Task: estimate the r²SCAN result for the (20-1) surface of HfAu9 (C2/m).
Answer: surface energy per unit area 1.1 J/m^2

Task: estimate the r2SCAN+rVV10 result for the (001) face of orthorhombic GeSe.
Answer: surface energy per unit area 0.3 J/m^2

Q: What does r²SCAN give for the (111) face of Be7MgSi8P16 (P-4, no. 81)?
A: The surface energy per unit area is 1.3 J/m^2.

Q: What does r²SCAN give for the (12-32) face of Ta2MnCo3 intermetallic (R-3m, no. 166)?
A: The surface energy per unit area is 2.8 J/m^2.

Task: estimate the r²SCAN result for the (102) face of copper mercury gallium sulfide (CuHg2GaS4) (I-4, no. 82).
Answer: surface energy per unit area 0.4 J/m^2

Q: What does r²SCAN give for the (101) face of chalcopyrite AlAgTe2?
A: The surface energy per unit area is 0.3 J/m^2.

Task: estimate the r²SCAN result for the (0001) surface of TiBeC (P63/mmc).
Answer: surface energy per unit area 2.9 J/m^2

Task: estimate the r²SCAN result for the (10-16) face of aluminum iridium oxide (AlIrO3) (P63/mmc, no. 194) (remark: may be polar).
Answer: surface energy per unit area 2.3 J/m^2

Q: What does r²SCAN give for the (0001) face of AlGaCaSiN4 (P31, no. 144) (remark: may be polar)?
A: The surface energy per unit area is 2.6 J/m^2.

Task: estimate the r²SCAN result for the (010) face of Zr15CrO7N17 (P1, no. 1) (remark: may be polar).
Answer: surface energy per unit area 1.4 J/m^2

Task: estimate the r²SCAN result for the (110) face of nickel copper germanide (Ni6CuGe) (Fm-3m, no. 225).
Answer: surface energy per unit area 2.2 J/m^2

Q: What does r²SCAN give for the (3-1-21) face of LiPO3NH3 (R3, no. 146)?
A: The surface energy per unit area is 0.5 J/m^2.

Q: What does r2SCAN+D4 give for the (100) surface of Nb3Te2I4 (C2/m)?
A: The surface energy per unit area is 0.1 J/m^2.

Task: estimate the r²SCAN result for the (10-1) face of zirconium nickel arsenide (Zr7Ni4As8) (Pm, no. 6) (spin polarisation off).
Answer: surface energy per unit area 1.1 J/m^2

Task: estimate the r2SCAN+rVV10 result for the (001) face of yttrium aluminum carbide (YAl3C3) (Pnma, no. 62).
Answer: surface energy per unit area 1.9 J/m^2

Q: What does r2SCAN+rVV10 give for the (011) surface of Cs6Pb5InBr18 (P1)?
A: The surface energy per unit area is 0.2 J/m^2.

Task: estimate the r²SCAN result for the (120) surface of BaSr3HfTiO8 (Amm2).
Answer: surface energy per unit area 1.1 J/m^2

Task: estimate the r²SCAN result for the (10-11) surface of TlSnSbO6 (P312) (remark: may be polar).
Answer: surface energy per unit area 1.1 J/m^2

Q: What does r2SCAN+rVV10 give for the (221) surface of Rb4K4Hg3CdTe4 (P4mm)?
A: The surface energy per unit area is 0.3 J/m^2.

Task: estimate the r²SCAN result for the (111) surface of PdIr2O6 (P42/mnm).
Answer: surface energy per unit area 1.6 J/m^2

Task: estimate the r2SCAN+U+rVV10 result for the (10-11) face of NiN2O6 (R-3, no. 148).
Answer: surface energy per unit area 0.1 J/m^2

Task: estimate the r²SCAN result for the (11-21) surface of Nb5WOs2 (P3121).
Answer: surface energy per unit area 3.1 J/m^2

Task: estimate the r²SCAN result for the (011) face of MgSr2SbO5F (Pc, no. 7).
Answer: surface energy per unit area 1.1 J/m^2

Q: What does r2SCAN+rVV10 give for the (010) face of lanthanum niobium oxide (LaNbO4) (P21/c, no. 14)?
A: The surface energy per unit area is 0.7 J/m^2.